formula & case & method & remark & oxygen-17 quadrupolar coupling C_Q [MHz] & electric field gradient asymmetry parameter \\
\hline
amorphous InGaZnO4 & O atom (bonded to 1 In and 3 Ga; 3.09 Å from the defect) at interstitial H (charge -1; as H on metal; nearest metals Ga at 1.6 Å, Zn at 1.8 Å, Zn at 2.9 Å, Ga at 3.1 Å and Zn at 3.5 Å) & r²SCAN & such values missed their lab check; a learned potential made the glass; usually not the lowest form at this charge; includes a lasting rearrangement of the glass; the sign means little, as η is near 1 & -2.63 & 0.94 \\